First-principles data

[r2SCAN] AsNaNpO6 (P-1, no. 2): average electron effective mass = 4.40 m_0
[r2SCAN] AcSbF8 (P21/m): average electron effective mass = 0.97 m_0
[r2SCAN+rVV10] C15H14FeO4 (Cc): average electron effective mass = 4.10 m_0
[r2SCAN+U] CoF6KRh (P312, no. 149): average electron effective mass = 14.00 m_0
[r2SCAN+rVV10] As2Ba4BrI (P2/m, no. 10): average electron effective mass = 0.47 m_0
[r2SCAN] Cu2IrNa3O6 (C2/m, no. 12): average electron effective mass = 0.95 m_0
[r2SCAN+rVV10] α-As2Te3: average electron effective mass = 0.19 m_0; vs lab value: electron mass 0.36 m_e (300 K)
[r2SCAN] Li3InRh2O6 (C2/m): average electron effective mass = 1.60 m_0
[r2SCAN+rVV10] Rb2Nd2HfS6 (C2/m): average electron effective mass = 0.75 m_0
[r2SCAN] Bi2O2(SeO4) (Ccce): average electron effective mass = 0.50 m_0
[r2SCAN] F6GaKMg (Imma, no. 74): average electron effective mass = 0.58 m_0
[r2SCAN+rVV10] Rb2Se5 (P212121, no. 19): average electron effective mass = 1.10 m_0
[r2SCAN+rVV10] CsUTe2 (P63/mmc): average electron effective mass = 0.51 m_0
[r2SCAN+rVV10] Ag3CsK2P2 (R-3m, no. 166): average electron effective mass = 0.30 m_0
[r2SCAN] Na3Sc2AlSe6 (C2/m): average electron effective mass = 0.66 m_0
[r2SCAN+rVV10] C2H6N8O3Pb (P21/c): average electron effective mass = 4.30 m_0
[r2SCAN+rVV10] K2NaInAs2 (Ibam): average electron effective mass = 0.16 m_0
[r2SCAN+rVV10] Rb2CaCl3F (Immm): average electron effective mass = 0.45 m_0
[r2SCAN+rVV10] C11H8FN3O (Pc, no. 7): average electron effective mass = 7.80 m_0
[r2SCAN+rVV10] BiLa3S6 (Cmc21, no. 36): average electron effective mass = 1.10 m_0
[r2SCAN] NaErS2 (R-3m): average electron effective mass = 0.54 m_0
[r2SCAN] AgCaF6Ga (P-31c, no. 163): average electron effective mass = 0.56 m_0
[r2SCAN+rVV10] Cu2MgSnTe4 (I-42m, no. 121): average electron effective mass = 0.26 m_0
[r2SCAN+U] mawbyite (As2Fe2H2O10Pb): average electron effective mass = 17.00 m_0
[r2SCAN+rVV10] KZnPuTe3 (Cmcm): average electron effective mass = 4.30 m_0
[r2SCAN+U] CeK3La2O6 (C2/m, no. 12): average electron effective mass = 0.86 m_0
[r2SCAN+rVV10] RbKAgAs (Ama2): average electron effective mass = 0.43 m_0
[r2SCAN] CsRhS2 (R-3m, no. 166): average electron effective mass = 0.48 m_0
[r2SCAN+rVV10] Ba3ClInS4 (I4/mcm, no. 140): average electron effective mass = 0.53 m_0
[r2SCAN+rVV10] Rb3Np2PuSe6 (C2/m): average electron effective mass = 12.00 m_0
[r2SCAN+rVV10] H4I5U (I4, no. 79): average electron effective mass = 4.90 m_0
[r2SCAN+rVV10] C4H5NO2S2 (P212121, no. 19): average electron effective mass = 8.10 m_0